First-principles data

Crystal  Symmetry  Functional  Result
MgHgO$_{2}$  P6$_{3}$/mmc, no. 194  r²SCAN  density ρ 8.00 g/cc; E$_{hull}$ (compound itself excluded from the hull) -2 meV/atom; cohesive energy (E$_{coh}$) 3.65 eV atom⁻¹
CaPd9Hg2  I4/mmm  r²SCAN  density ρ 11.76 g/cc; E$_{hull}$ (compound itself excluded from the hull) 30 meV/atom; cohesive energy (E$_{coh}$) 3.60 eV atom⁻¹; density of states at the Fermi level 0.48 per eV per atom
Ca$_{2}$LaMg$_{2}$Si$_{2}$O$_{8}$(AsO$_{4}$)  I4$_{1}$/acd, no. 142  r²SCAN  density ρ 4.20 g/cc; E$_{hull}$ (compound itself excluded from the hull) 32 meV/atom; cohesive energy (E$_{coh}$) 5.89 eV atom⁻¹
Pd$_{9}$Zn$_{9}$Si$_{2}$  P2/m, no. 10  r²SCAN  density ρ 9.38 g/cc; E$_{hull}$ (compound itself excluded from the hull) 57 meV/atom; cohesive energy (E$_{coh}$) 3.45 eV atom⁻¹; density of states at the Fermi level 0.23 per eV per atom